Task: estimate the GGA-PBEsol result for HfSiO4 in F-43m, #216 ((001) biaxial strain, ε = -0.8%).
Answer: computed bandgap energy 5.25 eV
Measurements on unstrained HfSiO4 (amorphous) find a band gap of 6.0 eV.

Q: What does GGA-PBEsol give for PtCoB2 in Pmn21, #31 (remark: doubtful: it includes the strain energy of another functional's geometry)?
A: The E_f is -0.24 eV per atom.